Computed values

Task: estimate the PBEsol on HSE06 geometries result for a Ni-for-Hf substitution (Ni_Hf) in monoclinic HfO2 in P2_1/c, #14 (Q = -2, S = 1, ~C1).
Answer: total spin population on the Hf atoms 0.03 electrons, total spin population on the Ni atoms 1.59 electrons and total spin population on the O atoms 0.39 electrons